Formula  Case  Functional  Remark  ε(-1/-2) − E$_{VBM}$, a-HfO$_{2}$ [eV]  ε(-2/-3) − E$_{VBM}$, a-HfO$_{2}$ [eV]
substitutional tungsten (W_Hf) near the interface in an amorphous HfO$_{2}$-on-SiO$_{2}$ stack, both layers amorphous  interface 2, depth 0.3 Å into a-HfO$_{2}$, 7 oxygen neighbors  HISS  one site in one model; includes a wider rearrangement of the stack; not converged with the cell's size; the same calculation in HSE06 missed its lab check  4.96  5.01